Within PBE0-D3(BJ)//ωB97X-D3(BJ), the gas-phase ion-pair formation e⁻ + Co(NH2)(cod) → Co(NH2)⁻ + cod⁺ + e⁻ (cod: 1,5-cyclooctadiene) (remark: not checked against measurements) is found to have a thermochemical threshold energy at 0 K of 9.48 eV.